| Compound | Space group | Method | Electron effective mass [m_0] |
|---|---|---|---|
| Li₄AuBr₅ | R3m | TASK | 0.68 |